- vacant O site in amorphous In–Ga–Zn oxide (In:Ga:Zn = 5:1:6), 162-atom supercell, sample 6: HSE06 (remark: a learned potential made the glass; not checked against measurements) long-range diffusion barrier relative to the most stable site, q = +2 1.00 eV